First-principles data

Calculations on the reaction Si (adatom) + Al (top layer) → Si (top layer) + Al (adatom) (an adatom's exchange into the top layer) on clean AlN(10-10) (1.23 nm² cell) with rev-vdW-DF2//r²SCAN+rVV10 (remark: not checked against measurements) yield an activation barrier of 1.52 eV and a reverse barrier of 1.45 eV.

With rev-vdW-DF2//r²SCAN+rVV10, we obtain for the etch step (*Ge)3GeH + NH3(g) → (*Ge)2GeH(NH2) + *GeH (NH3 breaking the Ge-Ge back bond) on (111) surface of germanium with every outermost atom terminated by a single hydrogen atom (supercell cross-section 1.25 nm²) (remark: r2SCAN+rVV10 missed its lab check on barriers) an activation barrier (from the adsorbed state) of 2.04 eV, a transition-state energy (relative to the separated reactants) of 1.90 eV, a reverse barrier of 0.70 eV and an overall barrier (largest rise from any state to a later one) of 2.04 eV.

Calculations on the reaction Si3H8 → SiH(SiH3)2* + H* on a-Al2O3 with a surface OH coverage of 7.2 per nm² (simulation cell cross-section 1.11 nm²) with optB88-vdW//r²SCAN+rVV10 (remark: r2SCAN+rVV10 missed its lab check on barriers; a higher saddle may lie on the way; includes a surface proton's move; one patch of a glass that a learned potential made; the slab has a lower form) yield an activation barrier (from the adsorbed state) of 1.57 eV.

Calculations on the ligand transfer F* + GeCl4 → Cl* + GeFCl3, which hands Cl to a top Zr atom (originally bonded to 5 F and 3 O) on fluorinated m-ZrO2(-111) with 18.0 F/nm² (1.33 nm^2 surface supercell) with RPBE//r²SCAN+rVV10 (remark: r2SCAN+rVV10 missed its lab check on barriers; a higher saddle may lie on the way; the starting site has a lower form; the surface is metastable, as it has a lower form) yield an activation barrier (from the adsorbed state) of 1.90 eV, a transition-state energy (relative to the separated reactants) of 2.24 eV, a reverse barrier (from the adsorbed products) of 0.24 eV and an overall barrier (largest rise from any state to a later one, desorption included) of 2.24 eV.

Calculations on the reaction B2H6(g) → BH3* + BH3(g) (dissociative adsorption) at two neighbouring atoms of a step's edge (bare Si and bare Si) on otherwise H-covered Si(001)-(2×1) with SB steps (nonrebonded) (periodic surface cell, 4.73 nm²) with rev-vdW-DF2//r²SCAN+rVV10 (remark: r2SCAN+rVV10 missed its lab check on barriers; a spin crossing wasn't calculated; no saddle was found) yield an activation barrier (from the adsorbed state) of 1.04 eV and an overall barrier (largest rise from any state to a later one, desorption included) of 1.04 eV.

Calculations on the reaction C4H9S* + NH3 → BuSH + NH2* at a full inhibitor layer of butanethiol (bound by BuSH → C4H9S* + ½ H2; 5.7 per nm²) on clean ruthenium (0001) surface (simulation cell cross-section 1.57 nm²) with rev-vdW-DF2//r²SCAN+rVV10 (remark: r2SCAN+rVV10 missed its lab check on layers' densities and losses; a higher saddle may lie on the way; includes a rearrangement of the surface) yield an activation barrier (from the adsorbed state) of 1.31 eV.

With HSE06-D3(BJ)//r²SCAN+rVV10, we obtain for the reaction O-H* + Hf(NMe2)4 → O-Hf(NMe2)3* + HNMe2 (first ligand exchange) on GaAs(110) surface terminated by one OH per top-layer Ga and one H per top-layer As (periodic surface cell, 1.35 nm²) (remark: r2SCAN+rVV10 missed its lab check on barriers; a barrierless path may exist; a lower path may exist) an activation barrier (from the adsorbed state) of 0.04 eV, a transition-state energy (relative to the separated reactants) of -1.26 eV, a reverse barrier (from the adsorbed products) of 0.80 eV and an overall barrier (largest rise from any state to a later one, desorption included) of 0.57 eV.

With r²SCAN+rVV10, we obtain for the reaction O-H* + AlMe2(OiPr) → O-AlMe2* + iPrOH (first ligand exchange) on α-cristobalite SiO2(101) at a hydroxyl coverage of 4.9 nm⁻² (one OH per silanol Si) (slab area 1.63 nm² per cell) (remark: this method missed its lab check on barriers) an activation barrier (from the adsorbed state) of 0.24 eV, a transition-state energy (relative to the separated reactants) of -1.43 eV, a reverse barrier (from the adsorbed products) of 0.80 eV and an overall barrier (largest rise from any state to a later one, desorption included) of 1.40 eV.

Calculations on the reaction EtI → I* + C2H5* (EtI = iodoethane) on bare Cu(111) (0.88 nm² cell) with RPBE//r²SCAN+rVV10 (remark: r2SCAN+rVV10 missed its lab check on barriers) yield an activation barrier (from the adsorbed state) of 0.33 eV and a transition-state energy (relative to the separated reactants) of 0.52 eV.

Calculations on the reaction O-AlMe2* + H2O → O-AlMe(OH)* + CH4 (co-reactant's ligand exchange; following O-H* + AlMe3 → O-AlMe2* + CH4; the grafted Al is bonded to one O and one OH of the surface) on OH-terminated amorphous InGaZnO4 (6.9 OH/nm²) (periodic surface cell, 1.16 nm²) with r²SCAN+rVV10 (remark: this method missed its lab check on barriers; one patch of a glass that a learned potential made; other bonds change too; the barrier may be largely the molecule's release from another site) yield an activation barrier (from the adsorbed state) of 0.81 eV, a transition-state energy (relative to the separated reactants) of -0.12 eV and a reverse barrier (from the adsorbed products) of 0.96 eV.

Calculations on the reaction GeH2(g) + H* → GeH3* (insertion in a surface bond) at a surface Ge atom next to Ge on Si(001) surface with a 2×1 surface unit cell and H termination (periodic surface cell, 2.36 nm²) with RPBE//r²SCAN+rVV10 (remark: not checked against measurements) yield an activation barrier (from the adsorbed state) of -0.06 eV, a transition-state energy (relative to the separated reactants) of -0.46 eV, a reverse barrier (from an intermediate) of 1.34 eV and an overall barrier (largest rise from any state to a later one) of 0.01 eV.

With HSE06-D3(BJ)//r²SCAN+rVV10, we obtain for the reaction [C2H5O]* + Hf(OtBu)4 → OtBu* + [C2H5O]Hf(OtBu)3 (Hf(OtBu)4 = tetrakis(tert-butoxo)hafnium) at a full inhibitor layer of ethanol (bound by EtOH + OH* → C2H5O* + H2O; 5.9 per nm²) on a-HfO2 with a surface OH coverage of 6.7 per nm² (simulation cell cross-section 1.19 nm²) (remark: not checked against measurements; crowded by its periodic images; from a constrained structure, not a true saddle; one patch of a glass that a learned potential made; the constraint may raise the top) an activation barrier (from the adsorbed state) of 3.16 eV.

Calculations on the reaction Cl* + H* → HCl(g) (recombinative desorption) at neighbouring atoms of two dimers in one row (Ge-Cl and Ge-H) on otherwise hydrogen-passivated Ge(001)(2×1) with one tin atom incorporated as the first atom's intradimer neighbour (periodic surface cell, 2.56 nm²) with r²SCAN+rVV10 (remark: this method missed its lab check on barriers; no saddle was found) yield an activation barrier of 2.29 eV.

With r²SCAN+rVV10, we obtain for the reaction C (second layer) + Si (top layer) → C (top layer) + Si (second layer) (direct exchange between the top two layers; the two bonded atoms swap places directly, with no adatom or vacancy to help) on H-covered Si(001)-2×1, strained by +3.0% in its plane (2.51 nm² cell) (remark: not checked against measurements; a spin crossing wasn't calculated; a structure isn't fully relaxed; its electronic state is in doubt) an activation barrier of 2.57 eV and a reverse barrier of 3.24 eV.

Calculations on the reaction Be (adatom) + In (top layer) → Be (top layer) + In (adatom) (an adatom's exchange into the top layer) on clean (110) face of InAs (periodic surface cell, 1.57 nm²) with HSE06-D3(BJ)//r²SCAN+rVV10 (remark: not checked against measurements) yield an activation barrier of 0.37 eV and a reverse barrier of 1.83 eV.

Calculations on the reaction RuCp2 → C10H9Ru* + H* (by C-H scission, with the H going to the surface's N; RuCp2 = bis(cyclopentadienyl)ruthenium) on TiN (100), bare (simulation cell cross-section 1.16 nm²) with RPBE//r²SCAN+rVV10 (remark: r2SCAN+rVV10 missed its lab check on barriers) yield an activation barrier (from the adsorbed state) of 1.35 eV and a transition-state energy (relative to the separated reactants) of 1.68 eV.

With HSE06-D3(BJ)//r²SCAN+rVV10, we obtain for the reaction N-H* + Hf(MeCp)2Me(OMe) → N-Hf(MeCp)2Me* + MeOH (Hf(MeCp)2Me(OMe) = methoxo(methyl)bis(methylcyclopentadienyl)hafnium) on amorphous Si3N4 with 4.3 NH2 and 4.3 NH per nm² (1.16 nm² cell) (remark: r2SCAN+rVV10 missed its lab check on barriers; its edge-sharing tetrahedra may be unusually reactive; one patch of a glass that a learned potential made; the slab has a lower form) an activation barrier (from the adsorbed state) of 0.95 eV and a transition-state energy (relative to the separated reactants) of -0.25 eV.

With RPBE//r²SCAN+rVV10, we obtain for the reaction H(g) + H* → H2(g) (abstraction by a radical) at a surface N atom on H-covered AlN(000-1) (H on three top atoms in four, 1.00 nm² cell) (remark: r2SCAN+rVV10 missed its lab check on barriers) an activation barrier (from the adsorbed state) of 0.24 eV, a transition-state energy (relative to the separated reactants) of 0.31 eV, a reverse barrier (from the adsorbed products) of 0.33 eV and an overall barrier (largest rise from any state to a later one, desorption included) of 0.31 eV.

Calculations on the reaction Al-O + H2O → Al-OH + H-O of one molecule with one Al-O bond in amorphous phase of MgAl2O4 (for one 1.84 Å Al–O bond chosen for a low-energy transition state, attacked Al bonded to 5 O, leaving O bonded to 2 Al and 1 Mg at 94° and 141° to that bond) with PBE0-D3(BJ) on r²SCAN+rVV10 geometries (remark: barely checked against measurements; a learned potential made the glass; other bonds change too; probably about 0.2 eV too low, to judge by coupled cluster on molecules; the search is unsure in glasses with a metal; includes the molecule's move from another atom, where it may react more easily; leaves out any barrier to the bond's final parting) yield an activation barrier (from the molecule's lowest state beside the bond) of 0.53 eV.

Calculations on the reaction Si-Si + NH3 → Si-NH2 + H-Si of one molecule with one Si-Si bond in a-SiOₓ (x = 1.5, Si44O66 model) (at one 2.34 Å bond picked as typical, with the attacked Si bonded to 2 O and 2 Si, and the leaving Si to 4 Si at angles of 96°, 97° and 104° to the bond) with rev-vdW-DF2 on r²SCAN+rVV10 geometries (remark: barely checked against measurements; the glass is a bond-switching model; other bonds change too; probably about 0.2 eV too low, to judge by coupled cluster on molecules; the highest of 2 saddles; includes the molecule's move from another atom, where it may react more easily) yield an activation barrier (from the molecule's lowest state beside the bond) of 3.19 eV.

With r²SCAN+rVV10, we obtain for the reaction Ga(CH3)3(g) → Ga(CH3)2* + CH3* (dissociative adsorption; Ga(CH3)2 goes to the As atom and CH3 to the Al atom) at two bonded surface atoms (bare Al and bare As) on clean (110) face of AlAs (periodic surface cell, 1.36 nm²) (remark: this method missed its lab check on barriers; a lower path may exist; no saddle was found) an activation barrier (from the start of the path) of 0.00 eV.

With r²SCAN+rVV10, we obtain for the etch step HF(g) → F (on 3 Co) + H (on 3 Co) (HF breaking its H-F bond) on clean (0001) surface of cobalt (0.84 nm^2 surface supercell) (remark: not checked against measurements) an activation barrier (from the adsorbed state) of 0.52 eV, a transition-state energy (relative to the separated reactants) of 0.27 eV, a reverse barrier of 1.59 eV and an overall barrier (largest rise from any state to a later one) of 0.52 eV.

Calculations on the reaction Si-O + HF → Si-F + H-O of one molecule with one Si-O bond in amorphous phase of Zn2SiO4 (for one 1.64 Å Si–O bond chosen for a low-energy transition state, attacked Si bonded to 4 O, leaving O bonded to 1 Si and 2 Zn at 108° and 125° to that bond) with rev-vdW-DF2 on r²SCAN+rVV10 geometries (remark: barely checked against measurements; a learned potential made the glass; other bonds change too; probably about 0.2 eV too low, to judge by coupled cluster on molecules; the search is unsure in glasses with a metal; the molecule is no longer intact at the start; a higher saddle may lie on the way) yield an activation barrier (from the molecule's lowest state beside the bond) of 0.53 eV.

Calculations on the reaction MoO2Cl2 → MoOCl2* + O* on bare CoSi2(111), ending in a Si-Co-Si trilayer (1.10 nm² cell) with RPBE//r²SCAN+rVV10 (remark: r2SCAN+rVV10 missed its lab check on barriers; a higher saddle may lie on the way; other bonds change too; the adsorbed molecule has a nearly broken bond) yield an activation barrier (from the adsorbed state) of 0.78 eV.